compound & space group & theory & calculated bandgap energy [eV] \\
\hline
Bi2Ba5Te2 & R3 & HSE06 hybrid DFT & 1.60 \\
SnPbGe2Se4 & Pm & HSE06 hybrid DFT & 1.22 \\
Sc24PtTe12S23 & Pmm2 & HSEsol & 1.51 \\
V3GaO9 & C2/c & an optimally tuned hybrid with spin-orbit coupling & 4.59 \\
KS9 & P21 & HSE06 hybrid DFT & 2.58 \\
PdBa2I2 & P-3m1 & HSE06 hybrid DFT & 1.72 \\
AlLaBa2O5 & Pbcm & HSE06 hybrid DFT & 5.24 \\
K19BaOC8N16F3 & C2 & HSE06 hybrid DFT & 4.53 \\